Computed values

formula, symmetry, case, functional, remark, result
beta-silicon carbide, -, "Gd replacing Si (Gd_Si), N_defect = 1e20 cm^-3, charge state -1, free-carrier scattering omitted", HSE06 (partly with r2SCAN force constants) + T-matrix and Boltzmann transport, "the same calculation in r2SCAN missed its lab check on dopants that give free carriers; the defect's scattering is probably a little low; from a small supercell, whose images affect the defect strongly", phonon thermal conductivity k_ph at 300 K for a Casimir length of 20 nm 31.0 W m⁻¹ K⁻¹; phonon thermal conductivity k_ph at 300 K for a Casimir length of 100 nm 67.7 W m⁻¹ K⁻¹; phonon thermal conductivity k_ph at 300 K for a Casimir length of 1000 nm 102 W m⁻¹ K⁻¹
magnesia, -, "Na replacing Mg (Na_Mg), N_defect = 1e20 cm^-3, charge state -1, free-carrier scattering omitted", HSE06 (partly with r2SCAN force constants) + T-matrix and Boltzmann transport, the same calculation in r2SCAN missed its lab check on dopants that give free carriers; the defect's scattering is probably a little low, lattice thermal conductivity κ_L at 300 K including only the force-constant perturbation of the defect 50.8 W m⁻¹ K⁻¹
cubic boron nitride, -, "Co replacing B (Co_B), charge state -1, 3 unpaired electrons, free-carrier scattering neglected, defect concentration 1 × 10²⁰ cm⁻³", r2SCAN + T-matrix and Boltzmann transport, this method missed its lab check on dopants that give free carriers; the defect's scattering is probably a little low; leaves out scattering by the defect's spin or reorientation, phonon thermal conductivity k_ph at 300 K for a Casimir length of 20 nm 55.5 W m⁻¹ K⁻¹; phonon thermal conductivity k_ph at 300 K for a Casimir length of 100 nm 132 W m⁻¹ K⁻¹; phonon thermal conductivity k_ph at 300 K for a Casimir length of 1000 nm 224 W m⁻¹ K⁻¹
indium(III) arsenide, -, "Ca replacing In (Ca_In), -1 charge state, excluding phonon scattering by free carriers", r2SCAN + T-matrix and Boltzmann transport, this method missed its lab check on dopants that give free carriers; the defect's scattering is probably a little low; the host's gap nearly or wholly closes in this functional, "phonon thermal conductivity at 300 K and a defect density of 1 × 10¹⁷ cm⁻³ 24.1 W m⁻¹ K⁻¹; κ_ph (T = 300 K, n_def = 1 × 10¹⁸ cm⁻³) 23.4 W m⁻¹ K⁻¹; κ_ph (T = 300 K, n_def = 1 × 10¹⁹ cm⁻³) 19.5 W m⁻¹ K⁻¹; phonon thermal conductivity at 300 K and a defect density of 1 × 10²⁰ cm⁻³ 11.4 W m⁻¹ K⁻¹; κ_L at 300 K with 1 × 10²¹ defects/cm³ 5.18 W m⁻¹ K⁻¹"
indium gallium zinc oxide, "R3m, #160", "Mg replacing Ga (Mg_Ga), modeled as ordered, 1 x 10^20 defects per cm^3 of charge -1, ignoring phonon scattering by free carriers, mean over all directions", r2SCAN + T-matrix and Boltzmann transport, "this method missed its lab check on dopants that give free carriers; the real, disordered material conducts heat much less well", κ_lat at 300 K with the defects modeled as pure mass disorder 24.2 W m⁻¹ K⁻¹
carbon, "Fd-3m, #227", "Mg substitutional (Mg_C), N_defect = 1e20 cm^-3, charge state -2, free-carrier scattering omitted", HSE06 (partly with r2SCAN force constants) + T-matrix and Boltzmann transport, "the same calculation in r2SCAN missed its lab check on dopants that give free carriers; from a small supercell, whose images affect the defect strongly", κ_lat at 300 K with the defects modeled as pure mass disorder 1380 W m⁻¹ K⁻¹; lattice thermal conductivity κ_L at 300 K including only the force-constant perturbation of the defect 807 W m⁻¹ K⁻¹
aluminum arsenide, -, "N replacing As (N_As), neutral point defects, number density 1·10²⁰ cm⁻³", HSE06 (partly with r2SCAN force constants) + T-matrix and Boltzmann transport, the same calculation in r2SCAN missed its lab check, phonon thermal conductivity k_ph at 300 K for a Casimir length of 20 nm 6.84 W m⁻¹ K⁻¹; phonon thermal conductivity k_ph at 300 K for a Casimir length of 100 nm 15.0 W m⁻¹ K⁻¹; phonon thermal conductivity k_ph at 300 K for a Casimir length of 1000 nm 30.9 W m⁻¹ K⁻¹
α-aluminum oxide, -, "In replacing Al (In_Al), charge state -2, off-center In, free-carrier scattering neglected, defect concentration 1×10²⁰ cm⁻³, directionally averaged", PBEsol (partly with r2SCAN force constants) + T-matrix and Boltzmann transport, the same calculation in r2SCAN missed its lab check on dopants that give free carriers; the defect's scattering is probably a little low; may not be converged in the phonon mesh, lattice thermal conductivity κ_L at 300 K including only the force-constant perturbation of the defect 28.1 W m⁻¹ K⁻¹
silicon, -, "S substitutional (S_Si), defect charge +1, spin moment 1 μ_B, phonon-electron scattering not included", r2SCAN + T-matrix and Boltzmann transport, "this method missed its lab check on dopants that give free carriers; leaves out scattering by the defect's spin or reorientation; rough, as it's largely extrapolated to long waves", κ_L at 300 K with 1 × 10²¹ defects/cm³ 20.2 W m⁻¹ K⁻¹
zinc-blende GeSi, F-43m, "W on Si's site, ordered model, neutral, 2 unpaired electrons", PBEsol (partly with r2SCAN force constants) + T-matrix and Boltzmann transport, "the same calculation in r2SCAN missed its lab check; leaves out scattering by the defect's spin or reorientation; from a small supercell, whose images affect the defect strongly; the real, disordered material conducts heat much less well", "phonon thermal conductivity at 300 K and a defect density of 1 × 10¹⁷ cm⁻³ 106 W m⁻¹ K⁻¹; κ_ph (T = 300 K, n_def = 1 × 10¹⁸ cm⁻³) 94.8 W m⁻¹ K⁻¹; κ_ph (T = 300 K, n_def = 1 × 10¹⁹ cm⁻³) 68.1 W m⁻¹ K⁻¹; phonon thermal conductivity at 300 K and a defect density of 1 × 10²⁰ cm⁻³ 32.9 W m⁻¹ K⁻¹; κ_L at 300 K with 1 × 10²¹ defects/cm³ 11.5 W m⁻¹ K⁻¹"
monoclinic HfO2, P21/c, "Sc on Hf's site, charge -1, no free-carrier scattering, 1e20 defects/cm³, averaged over directions", HSE06 (partly with r2SCAN force constants) + T-matrix and Boltzmann transport, the same calculation in r2SCAN missed its lab check on dopants that give free carriers; the host's anharmonic force constants fit less well than usual, κ_lat at 300 K with the defects modeled as pure mass disorder 12.3 W m⁻¹ K⁻¹
beta-gallium(III) oxide, -, "Fe replacing Ga (Fe_Ga), octahedral Ga site, charge +2, 3 unpaired electrons, no free-carrier scattering, 1e20 defects/cm³, axes b < c < a", PBEsol (partly with r2SCAN force constants) + T-matrix and Boltzmann transport, the same calculation in r2SCAN missed its lab check on dopants that give free carriers; the defect's scattering is probably a little low; leaves out scattering by the defect's spin or reorientation; the change in the bonds probably reaches beyond the atoms calculated; sensitive to a small gap between the defect's levels, κ_L along a at 300 K 11.4 W m⁻¹ K⁻¹; κ_L along b at 300 K 18.3 W m⁻¹ K⁻¹; κ_lat normal to the ab plane at 300 K 14.7 W m⁻¹ K⁻¹
β-Si3N4, P63/m, "B on Si's site, charge -1, no free-carrier scattering, 1e20 defects/cm³, averaged over directions", HSE06 (partly with r2SCAN force constants) + T-matrix and Boltzmann transport, the same calculation in r2SCAN missed its lab check on dopants that give free carriers; the defect's scattering is probably a little low; this method makes the pure crystal's conductivity far too high, phonon thermal conductivity k_ph at 300 K for a Casimir length of 20 nm 22.5 W m⁻¹ K⁻¹; phonon thermal conductivity k_ph at 300 K for a Casimir length of 100 nm 55.0 W m⁻¹ K⁻¹; phonon thermal conductivity k_ph at 300 K for a Casimir length of 1000 nm 115 W m⁻¹ K⁻¹
indium(III) phosphide, -, "Zr replacing In (Zr_In), N_defect = 1e20 cm^-3, charge state +1, free-carrier scattering omitted", PBEsol (partly with r2SCAN force constants) + T-matrix and Boltzmann transport, the same calculation in r2SCAN missed its lab check on dopants that give free carriers; the defect's scattering is probably a little low, phonon thermal conductivity k_ph at 300 K for a Casimir length of 20 nm 3.67 W m⁻¹ K⁻¹; phonon thermal conductivity k_ph at 300 K for a Casimir length of 100 nm 7.77 W m⁻¹ K⁻¹; phonon thermal conductivity k_ph at 300 K for a Casimir length of 1000 nm 14.4 W m⁻¹ K⁻¹
gallium(III) nitride, -, "H interstitial (H_i), q = +1, w/o free-carrier scattering, directional avg.", PBEsol (partly with r2SCAN force constants) + T-matrix and Boltzmann transport, "the same calculation in r2SCAN missed its lab check on dopants that give free carriers; the defect's scattering is probably a little low; rough, as an atom is too loosely held to be harmonic", "phonon thermal conductivity at 300 K and a defect density of 1 × 10¹⁷ cm⁻³ 223 W m⁻¹ K⁻¹; κ_ph (T = 300 K, n_def = 1 × 10¹⁸ cm⁻³) 212 W m⁻¹ K⁻¹; κ_ph (T = 300 K, n_def = 1 × 10¹⁹ cm⁻³) 171 W m⁻¹ K⁻¹; phonon thermal conductivity at 300 K and a defect density of 1 × 10²⁰ cm⁻³ 90.2 W m⁻¹ K⁻¹; κ_L at 300 K with 1 × 10²¹ defects/cm³ 34.6 W m⁻¹ K⁻¹"
aluminum nitride, -, "C interstitial (C_i), q = -2, w/o free-carrier scattering, directional avg.", r2SCAN + T-matrix and Boltzmann transport, this method missed its lab check on dopants that give free carriers; the defect's scattering is probably a little low, "phonon thermal conductivity at 300 K and a defect density of 1 × 10¹⁷ cm⁻³ 344 W m⁻¹ K⁻¹; κ_ph (T = 300 K, n_def = 1 × 10¹⁸ cm⁻³) 336 W m⁻¹ K⁻¹; κ_ph (T = 300 K, n_def = 1 × 10¹⁹ cm⁻³) 281 W m⁻¹ K⁻¹; phonon thermal conductivity at 300 K and a defect density of 1 × 10²⁰ cm⁻³ 142 W m⁻¹ K⁻¹; κ_L at 300 K with 1 × 10²¹ defects/cm³ 46.0 W m⁻¹ K⁻¹"
aluminum antimonide, -, "Mg replacing Al (Mg_Al), N_defect = 1e20 cm^-3, charge state -1, free-carrier scattering omitted", r2SCAN + T-matrix and Boltzmann transport, this method missed its lab check on dopants that give free carriers; the defect's scattering is probably a little low, phonon thermal conductivity k_ph at 300 K for a Casimir length of 20 nm 4.91 W m⁻¹ K⁻¹; phonon thermal conductivity k_ph at 300 K for a Casimir length of 100 nm 11.3 W m⁻¹ K⁻¹; phonon thermal conductivity k_ph at 300 K for a Casimir length of 1000 nm 22.9 W m⁻¹ K⁻¹